PW91 gives the (001) surface of ScB12 in Fm-3m (3.7 Å film) (remark: doubtful: it includes the strain energy of another functional's geometry) a surface energy of 3.7 J m-2.
DFT (PBE) predicts that trigonal ZnCd5S6 in P31m has a formation enthalpy of -0.7 eV/atom.
DFT (PBEsol) predicts that tetragonal ZrGeO4 in I41/a (remark: doubtful) has a lattice parameter c of 10.54 Å. Measurements on it find a = 4.87, c = 10.57 Å (scheelite type).
r2SCAN meta-GGA predicts that a neutral Al monovacancy (V_{Al}) (next to 6 Al, 2 Ru, 1 Ta and 3 Ti) in orthorhombic Ti2TaRuAl8 in Amm2 (vs. pure elements, 36 atoms/cell) (remark: doubtful: it includes the strain energy of another functional's geometry) has a ΔEf of 2.1 eV.
LAK gives a Li-on-Ag substitution (Li_{Ag}) in CuPt-type PtAg (6.25% Li substitution) a density of electronic states g(E) within roughly 0.4 eV on either side of the Fermi level of 0.422 states/eV per atom.
r2SCAN meta-GGA predicts that a neutral Al vacancy in B2 RuAl in Pm-3m (32-atom cell, Ru-rich) has a ΔEf of 3.2 eV.
PBE+D2 predicts that a Nb-on-Sn substitution (Nb_{Sn}) (next to 6 Se) in trigonal Sn2SSe3 in P3m1 (1 of 8 replaced) (remark: doubtful: it includes the strain energy of another functional's geometry) has a substitutional energy of -0.6 eV.
HSE06 hybrid DFT predicts that trirutile-type Li2TiF6 has a calculated Eg of 6.7 eV.
rev-vdW-DF2 predicts that the chalcopyrite LiInTe2 (110) surface (4.6 Å thin film) (remark: doubtful: it includes the strain energy of another functional's geometry) has a surface energy of 0.3 J m-2.
r2SCAN+rVV10 predicts that the NiAs-type LaI (11-20) surface (6.0 Å thin film) has a calculated Eg of 0.0 eV.
r2SCAN+rVV10 predicts that a neutral Ni monovacancy (V_{Ni}) in Ni3Sn-type ZrNi3 (24-atom simulation cell) has a density of electronic states g(E) within roughly 0.4 eV on either side of the Fermi level of 0.382 states/eV per atom.
PET-MAD-S 1.6 (machine-learned potential) predicts that AlIn4GaN6 in Cm has a polycrystalline longitudinal elastic wave velocity vl of 6.310 km/s, a speed of sound (shear waves, polycrystal) of 3.386 km/s and a Debye temperature from elastic constants of 469.4 K.